{"formula": "laitakarite (Bi₄Se₃)", "sg": "R-3m", "case": "ε_[1-100] = -3%, uniaxial", "xc": "rVV10", "E_strained − E_unstrained [meV per atom]": 3.290, "uniaxial tensile stress (negative in compression) [GPa]": -1.185}
{"formula": "LaBi2O4Br", "sg": "P4/mmm", "case": "+0.8% uniaxial strain along [100]", "xc": "WC", "E_strained − E_unstrained [meV per atom]": 0.396, "uniaxial tensile stress (negative in compression) [GPa]": 0.913}
{"formula": "ordered Cd₀.₁₂₅Zn₀.₈₇₅Se₀.₂₅Te₀.₇₅", "sg": "Pmm2", "case": "ε_biax = +1.6% in the (010) plane, all other strains zero", "xc": "DFT-r2SCAN", "E_strained − E_unstrained [meV per atom]": 5.176, "average in-plane stress (σxx + σyy)/2 (tensile > 0) [GPa]": 1.801}
{"formula": "lithium peroxide", "sg": "P-62m", "case": "ε_[1-100] = +3%, uniaxial", "xc": "DFT (LDA)", "E_strained − E_unstrained [meV per atom]": 3.341, "uniaxial tensile stress (negative in compression) [GPa]": 4.722}
{"formula": "Sc2InGaN4", "sg": "P3m1", "case": "+1.6% uniaxial strain along [0001], other dimensions held", "xc": "optB88-vdW", "E_strained − E_unstrained [meV per atom]": 1.752, "uniaxial tensile stress (negative in compression) [GPa]": 2.830}
{"formula": "BiO₅V", "sg": "C2/c", "case": "+1.5% (001) biaxial strain", "xc": "DFT (LDA)", "E_strained − E_unstrained [meV per atom]": 1.478, "average in-plane stress (σxx + σyy)/2 (tensile > 0) [GPa]": 1.044}
{"formula": "CdHgZn2S4", "sg": "R3m", "case": "-1.5% uniaxial strain along [11-20]", "xc": "Stillinger-Weber (force field)", "E_strained − E_unstrained [meV per atom]": 1.569, "uniaxial tensile stress (negative in compression) [GPa]": -1.444}
{"formula": "Zn2HgSe2Te", "sg": "Cm", "case": "+1.5% shear strain between [100] and [010]", "xc": "DFT-PBEsol", "E_strained − E_unstrained [meV per atom]": 0.334, "stress in shear [GPa]": 0.299}
{"formula": "zinc telluride", "sg": "P6₄22", "case": "strained +6.75% in shear between [0001] and [1-100]", "xc": "DFT-r2SCAN", "E_strained − E_unstrained [meV per atom]": 11.67, "stress in shear [GPa]": 2.125}
{"formula": "orthorhombic ZnGeN2", "sg": "Pna21", "case": "+0.75% biaxial strain in the (001) plane", "xc": "MACE-MPA-0 (machine-learned potential)", "E_strained − E_unstrained [meV per atom]": 1.602, "average in-plane stress (σxx + σyy)/2 (tensile > 0) [GPa]": 2.851}
{"formula": "orthorhombic indium vanadate", "case": "ε_[100] = +0.8%, uniaxial", "xc": "DFT-PBEsol", "E_strained − E_unstrained [meV per atom]": 0.379, "uniaxial tensile stress (negative in compression) [GPa]": 1.126}
{"formula": "ordered Mg₀.₇₅Zn₀.₂₅O", "sg": "Cmmm", "case": "-1% (001) biaxial strain", "xc": "PET-MAD-S 1.6 (machine-learned potential)", "E_strained − E_unstrained [meV per atom]": 2.247, "average in-plane stress (σxx + σyy)/2 (tensile > 0) [GPa]": -3.871}
{"formula": "2H-silver aluminum oxide", "case": "-1.5% (11-20) biaxial strain", "xc": "CHGNet 0.3.0 (machine-learned potential)", "E_strained − E_unstrained [meV per atom]": 4.666, "average in-plane stress (σxx + σyy)/2 (tensile > 0) [GPa]": -4.623}
{"formula": "AlGaS₃", "sg": "Cc", "case": "+1.5% strain along the [001] axis, no transverse cell relaxation", "xc": "DFT-PBEsol", "E_strained − E_unstrained [meV per atom]": 1.388, "uniaxial tensile stress (negative in compression) [GPa]": 1.376}
{"formula": "aluminum monotelluride", "sg": "R-3m", "case": "ε_biax = +1.5% in the (0001) plane, all other strains zero", "xc": "PBEsol+D3", "E_strained − E_unstrained [meV per atom]": 3.263, "average in-plane stress (σxx + σyy)/2 (tensile > 0) [GPa]": 1.265}
{"formula": "Cs2SrMg2S4", "sg": "C2/m", "case": "+1.6% biaxial strain in the (001) plane, other dimensions held", "xc": "DFT-r2SCAN", "E_strained − E_unstrained [meV per atom]": 3.290, "average in-plane stress (σxx + σyy)/2 (tensile > 0) [GPa]": 1.065}